Simulation summary

PBEsol gives Nb1 O6 Ru1 Sr2 (I4/m) (biaxially strained by +1.5% in the (001) plane, cell otherwise fixed) an electronic density of states near the Fermi level (within about 0.2 eV) of 0.337 states/eV per atom, a spin polarization near EF of -71.65 %, a highest spin moment of any atom of 0.752 μ_B, a strain-induced change in total energy of 6.320 meV atom⁻¹ and an average in-plane stress (σxx + σyy)/2 (tensile > 0) of 5.824 GPa. PBE gives ZrTaSi2 (P21/m) (-2.4% uniaxial strain along [001], other dimensions held) an electronic density of states near the Fermi level (within about 0.2 eV) of 0.447 states/eV per atom, a strain-induced change in total energy of 7.864 meV atom⁻¹ and a σ (uniaxial, tension positive) of -6.611 GPa. LAK predicts that C15b MgGdNi₄ (remark: doubtful: the average over energy may be far from the value at the Fermi level itself, and can even change the other way) has an electronic density of states near the Fermi level (within about 0.2 eV) of 0.611 states/eV per atom. PBEsol gives C1 Fe1 O2 Sr1 (P4/mmm) an electronic density of states near the Fermi level (within about 0.2 eV) of 0.360 states/eV per atom, a spin polarization near EF of -1.71 % and a highest spin moment of any atom of 2.013 μ_B. PBE gives Co3 Mn1 (Pm3̄m) (biaxial ε∥ = -0.5%, (001) plane) (remark: doubtful) an electronic density of states near the Fermi level (within about 0.2 eV) of 2.035 states/eV per atom, an avg. Fermi velocity vF of 2.084 10⁵ m/s, a strain-induced change in total energy of 0.689 meV atom⁻¹ and an average in-plane stress (σxx + σyy)/2 (tensile > 0) of -2.177 GPa. PBEsol predicts that rock-salt LaAs (P = 4 GPa) (remark: doubtful) has an electronic density of states near the Fermi level (within about 0.2 eV) of 0.131 states/eV per atom. PBEsol predicts that Ge2 Ir1 Pt1 (Pmn2₁) (biaxial ε∥ = +0.8%, (001) plane) has an electronic density of states near the Fermi level (within about 0.2 eV) of 0.155 states/eV per atom, a strain-induced change in total energy of 1.829 meV atom⁻¹ and an average in-plane stress (σxx + σyy)/2 (tensile > 0) of 2.395 GPa. PBE gives Ge2 Nb1 Ti1 (Cmmm) an electronic density of states near the Fermi level (within about 0.2 eV) of 0.564 states/eV per atom and an avg. Fermi velocity vF of 4.040 10⁵ m/s. PBE gives Co1 Si2 (I4/mmm) an electronic density of states near the Fermi level (within about 0.2 eV) of 0.359 states/eV per atom, an avg. Fermi velocity vF of 5.795 10⁵ m/s, a Voigt–Reuss–Hill shear modulus of 74.11 GPa, an aggregate Young's modulus Y (VRH) of 194.3 GPa and a relative energy (fluorite-type polymorph taken as zero) of 357.4 meV atom⁻¹. Measurements on Co1 Si2 (Fm-3m) find a Young's modulus of 160 GPa. r2SCAN gives Pt2 Si1 (P6₃/mmc) (P = 20 GPa) an electronic density of states near the Fermi level (within about 0.2 eV) of 0.420 states/eV per atom. LDA predicts that C2 Hf1 Ta1 (P4/mmm) has an electronic density of states near the Fermi level (within about 0.2 eV) of 0.267 states/eV per atom and an avg. Fermi velocity vF of 7.987 10⁵ m/s. r2SCAN+rVV10 predicts that Ag2 In1 Sn1 (Cmmm) (biaxial ε∥ = +2%, (010) plane) (remark: doubtful) has an electronic density of states near the Fermi level (within about 0.2 eV) of 0.307 states/eV per atom. r2SCAN predicts that Al1 Zr2 (I4/mcm) has an electronic density of states near the Fermi level (within about 0.2 eV) of 0.997 states/eV per atom. r2SCAN predicts that As1 Sb1 (R3m) (remark: doubtful) has an electronic density of states near the Fermi level (within about 0.2 eV) of 0.050 states/eV per atom. GFN1-xTB (tight binding) predicts that C5 Ge1 Si4 (Cm) (biaxial ε∥ = +1.5%, (100) plane) has an electronic density of states near the Fermi level (within about 0.2 eV) of 0.061 states/eV per atom, a strain-induced change in total energy of 3.496 meV atom⁻¹ and an average in-plane stress (σxx + σyy)/2 (tensile > 0) of 3.031 GPa. PBE gives Ge1 Ta2 Te1 (Imm2) (biaxial ε∥ = -1.5%, (010) plane) an electronic density of states near the Fermi level (within about 0.2 eV) of 0.245 states/eV per atom, an avg. Fermi velocity vF of 3.631 10⁵ m/s, a strain-induced change in total energy of 6.327 meV atom⁻¹ and an average in-plane stress (σxx + σyy)/2 (tensile > 0) of -3.410 GPa. SCAN predicts that Ba1 O3 Ta1 (Pm3̄m) has an electronic density of states near the Fermi level (within about 0.2 eV) of 0.228 states/eV per atom. PBE gives Hf1 Nb1 O4 (R3̄m) an electronic density of states near the Fermi level (within about 0.2 eV) of 0.996 states/eV per atom. PBE predicts that O4 Sn1 Ta1 (Cmmm) (P = 3 GPa) has an electronic density of states near the Fermi level (within about 0.2 eV) of 0.263 states/eV per atom. PW91 gives Bi1 Cu1 Li1 Rh1 (F4̄3m) an electronic density of states near the Fermi level (within about 0.2 eV) of 0.596 states/eV per atom and an avg. Fermi velocity vF of 5.151 10⁵ m/s. WC predicts that Al1 Sc2 (P6₃/mmc) has an electronic density of states near the Fermi level (within about 0.2 eV) of 1.328 states/eV per atom. LDA predicts that Ge1 Mn6 Si1 (P4/mmm) (remark: not the ground state) has an electronic density of states near the Fermi level (within about 0.2 eV) of 1.201 states/eV per atom, a spin polarization near EF of 60.13 % and a highest spin moment of any atom of 1.752 μ_B. r2SCAN+D3(BJ)-ATM+SOC predicts that Cu1 In1 Te2 (R3̄m) has an electronic density of states near the Fermi level (within about 0.2 eV) of 0.550 states/eV per atom and an avg. Fermi velocity vF of 6.172 10⁵ m/s. LDA predicts that 1T-TiS₂ has an electronic density of states near the Fermi level (within about 0.2 eV) of 0.225 states/eV per atom and an avg. Fermi velocity vF of 3.831 10⁵ m/s.